## CsCl-type PdIn, point defect Ru_In, site fraction 1/16
DFT (PBEsol) results
D(E) averaged from about 0.4 eV below to about 0.4 eV above EF: 0.447 states/eV per atom